Calculated properties

At the r2SCAN level, the (100) facet of MgHg₂Zn₂Se₅ (space group I4̄m2) (film 6.2 angstroms in thickness) shows a surface energy σ of 0.37 J/m2.
At the PBEsol level, GePbC (space group P3̄m1) shows an E_form of 0.88 eV per atom.
At the r2SCAN level, La_Y in YAuSi (space group P6₃mc) (on 1 of 8 sublattice sites) shows a density of states within about 0.4 eV of the Fermi energy of 0.397 states/eV per atom.
According to PET-OMat-S (machine-learned potential), TaIr (space group I4₁/amd) has a stiffness matrix element C44 of 109.7 GPa, a Poisson's ratio (Voigt–Reuss–Hill average) of 0.344, an isotropic aggregate VP of 4.520 km s⁻¹, a S-wave velocity of the polycrystalline material of 2.203 km s⁻¹ and a Debye temperature from elastic constants of 291.1 K.
At the r²SCAN+SOC level, Nb3Pd2 (space group I4/mmm) shows a density of states within about 0.2 eV of the Fermi energy of 0.764 states/eV per atom.
According to HSE06, a vanadium substitutional on Si in TaSi₂ (space group P3₁12) (on 1 of 18 sublattice sites) has a density of states within about 0.4 eV of the Fermi energy of 0.264 states/eV per atom.
According to PBEsol, Pd substituting for Al in Mn2AlB2 MAB phase (space group Cmmm) (1 in 5) (remark: doubtful: it relaxed to a cell whose proportions differ from the given one's by over 8%) has an energy of substitution of 0.85 eV.
According to r²SCAN+SOC, a neutral Mo vacancy (site 1 of 2) in TaWMo2S8 (space group Pm) (24-atom cell) has a density of states within about 0.4 eV of the Fermi energy of 0.381 states/eV per atom.